Simulation summary

Q: What does TASK give for an O vacancy near the SiO₂/Si₀.₇₅Ge₀.₂₅(110) interface, Si₀.₇₅Ge₀.₂₅ coherently strained to Si (5.1 Å from interface 1 in a-SiO₂, coordinated by 2 Si) (remark: one site in one model; one charge is only metastable; the carrier is trapped on other atoms nearby; its rebonding leaves an atom further out short of a bond; the defect moves or rebonds away from this site; the same calculation in HSE06 missed its lab check)?
A: The E_t − E_v (+1/0), Si₀.₇₅Ge₀.₂₅ is -1.48 eV.

Task: estimate the HSE06 result for O_i near the HfO₂/SiO₂/Si₀.₇₅Ge₀.₂₅(001) interface (Si₀.₇₅Ge₀.₂₅ strained to Si) (0.9 Å into amorphous SiO₂ from interface 1, the upper Si₀.₇₅Ge₀.₂₅(001) face against SiO₂, bonded to 2 Si at charge 0 and to 2 Si at charge -2) (remark: one site in one model; one charge is only metastable; its rebonding leaves an atom further out short of a bond; the defect moves or rebonds away from this site; not converged with the cell's size; its depth differs with its charge; this method missed its lab check).
Answer: E_t − E_v (0/-2), Si₀.₇₅Ge₀.₂₅ -0.49 eV, trap depth below the Si₀.₇₅Ge₀.₂₅ conduction band edge, 0/-2 transition 1.40 eV, Fermi level above the amorphous SiO₂ VBM at which charge states 0 and -2 have equal formation energy 3.67 eV, trap depth below the conduction band of amorphous SiO₂, 0/-2 transition 3.81 eV, Fermi level above the amorphous HfO₂ VBM at which charge states 0 and -2 have equal formation energy 2.97 eV and trap depth below the conduction band of amorphous HfO₂, 0/-2 transition 2.59 eV

Q: What does HISS give for N on Si's site near the interface of pseudomorphic Si0.75Ge0.25 on Si(001) (7.9 Å into the Si0.75Ge0.25 from interface 1, at a site bonded to 1 Ge + 3 Si) (remark: one site in one model; the same calculation in HSE06 missed its lab check)?
A: The E_t − E_v (+1/0), Si₀.₇₅Ge₀.₂₅ is 0.19 eV and the E_t − E_v (0/-1), Si₀.₇₅Ge₀.₂₅ is 0.84 eV.